Computed values

## the gas-phase dissociation TiCl3(NHtBu) → TiCl2(NHtBu) + Cl
PBE0-D3(BJ)//ωB97X-D3(BJ) results
remark: not checked against measurements
0 K bond dissociation energy: 4.06 eV

## loss of H⁺ and H2O from the neutral complex [Fe(OH)2(H2O)3] to form [Fe(OH)3(H2O)]⁻ in water
r2SCAN-D4/SMD//B3LYP-D4 with no outer waters and a literature proton hydration energy results
remark: the same calculation in ωB97M-V/SMD missed its lab check; the method's mean absolute error on like measurements is 4.0 log units
acid ionization constant (pK_a) at 25 °C: 13.9

## B2H6 adsorbed on hydroxylated monoclinic HfO2(-111), with 2.3 terminal OH and 2.3 bridging OH per nm², coverage 0.76 per nm², reacted: 1 of its B on 1 O, 2 of its H on 1 Hf, rearranged, and in the adsorbate 1 B-H bond opened
r2SCAN+rVV10 results
remark: not checked against measurements; other products may be lower
reaction energy for chemisorption from the gas, with reaction at the surface (negative = exothermic): -1.28 eV

## gaseous 1,3,5-C6H3F3, name: 1,3,5-trifluorobenzene
r2SCAN-D4//ωB97X-D3(BJ) results
remark: this method's mean absolute error is over its lab check's limit
ionization energy without geometry relaxation: 9.55 eV

## thermal atomic layer deposition of MoSi2 from MoOCl4, followed by Si2Cl6 and then H2, on the Si-terminated (112) surface of tetragonal MoSi2, doses: 10 Pa for 2 s then 100 Pa for 10 s then 100 Pa for 10 s, with 5 s purges
a mean-field microkinetic model on RPBE//rev-vdW-DF2 (worse than guessing on published processes) results
remark: this model missed its lab check; some by-products' volatility is assumed; saturation is unsure, as dense layers rebuild the surface; no growth of MoSi2, with solid SiO2 favoured; that may be false, as this functional puts deposition too far uphill
net Mo growth per cycle at 100 °C: -0.016 atoms/nm²
net Si growth per cycle at 100 °C: -0.031 atoms/nm²

## clean tungsten (110) surface, reaction C2H3O2* → CH3* + CO2 at a full inhibitor layer of acetic acid (bound by AcOH → C2H3O2* + ½ H2; 7.4 per nm²), simulation cell cross-section 1.48 nm²
r2SCAN+rVV10 results
interatomic C–C distance at the TS for a bond that breaks: 2.24 Å
shorter of the two scissile oxygen–tungsten bond distances at the transition state: 2.08 Å
oxygen–tungsten distance in the transition state for the longer of the two such bonds broken in the reaction: 2.12 Å
lower limit of the transition-state imaginary frequency: 276 1/cm

## MoBr4 adsorbed on the Si-terminated Mo3Si(110) surface
detailed balance with unit sticking on RPBE//rev-vdW-DF2 results
remark: the same calculation in rev-vdW-DF2 missed its lab check on binding energies
log10 of the desorption rate constant in s⁻¹ at 200 °C: 1.1
log10 of the desorption rate constant in s⁻¹ at 300 °C: 4.1
log10 of the desorption rate constant in s⁻¹ at 400 °C: 6.2

## an isolated pair of neutral Al and Sn atoms, lowest electronic state found, spin-unrestricted
scalar-relativistic r2SCAN results
net number of unpaired spins at a separation of 0.2 Å: 1
net number of unpaired spins at a separation of 0.25 Å: 1
net number of unpaired spins at a separation of 0.3 Å: 3
net number of unpaired spins at a separation of 0.35 Å: 1
net number of unpaired spins at a separation of 0.45 Å: 1
net number of unpaired spins at a separation of 0.5 Å: 1

## Σ17 (223)[1-10] STGB in CsCl-type RuAl
RPBE results
remark: not checked against measurements
grain boundary energy: 1.363 J/m2

## amorphous indium gallium zinc oxide with an atomic ratio of In:Ga:Zn = 4:2:3, O atom (bonded to 1 In and 2 Zn at 1.93 to 2.06 Å), defect-free, melt-quenched sample 1
DFT-r2SCAN results
remark: such values missed their lab check; a learned potential made the glass
electric quadrupole coupling constant C_Q of the O-17 nucleus: 5.67 MHz
η_Q: 0.16

## amorphous InGaZnO4, O atom (bonded to 1 In, 1 Ga and 2 Zn; 3.46 Å from the defect) at an O vacancy holding one H (charge -1; as H on metal; the missing O was bonded to 2 In, 1 Ga and 1 Zn; nearest metals In at 1.6 Å, In at 2.0 Å, Zn at 2.2 Å, Ga at 3.3 Å and Ga at 3.4 Å)
LAK on r2SCAN geometries results
remark: such values missed their lab check; a learned potential made the glass; metals trap two of the electrons, and in HSE06 such forms are almost never as stable as charge +1
electric quadrupole coupling constant C_Q of the O-17 nucleus: -3.73 MHz

## (101) surface of α-cristobalite SiO2 with a single-silanol density of 4.9 nm⁻², etch step (*O)2(*S)SiF + H2O(g) → (*O)2SiF(OH) + *SH (H2O breaking the Si-S back bond; S in place of one of the site's O neighbours), supercell cross-section 1.63 nm²
HSE06-D3(BJ)//r2SCAN+rVV10 results
theoretical electronic band gap of the thin slab prior to the step, with surface states included: 6.44 eV
energy of the highest occupied state of the initial slab, referenced to vacuum: -7.87 eV
lowest unoccupied level of the slab relative to the vacuum level before reaction: -1.43 eV
theoretical HOMO–LUMO gap of the thin slab at the transition state, including surface states: 6.80 eV
theoretical HOMO–LUMO gap of the thin slab with the reaction products adsorbed, including surface states: 6.22 eV